{"formula": "Li₆SrF₈", "sg": "R3̄", "xc": "PET-MAD-S 1.6 (machine-learned potential)", "remark": "without LO-TO splitting", "highest-frequency Γ mode without LO–TO splitting [cm-1]": 558}
{"formula": "SnPt₂La", "sg": "R3̄m", "xc": "WC+SOC", "calculated electronic band gap [eV]": 0.0}